HSE06 hybrid DFT run on Cd5ZnSSe5 in P3m1, trigonal, (0001) in-plane biaxial strain of -2% finished: me* = 0.13 m_0
DFT (PBEsol) run on Ca3Cu2Hg2P4 in P-3m1, trigonal finished: crystal density = 5.914 g/cc, average nearest-neighbor distance ⟨dNN⟩ = 2.592 Å, lattice constant a = 4.124 Å, c = 14.72 Å, average nearest-neighbor distance at the 4-coordinate Hg site = 2.637 Å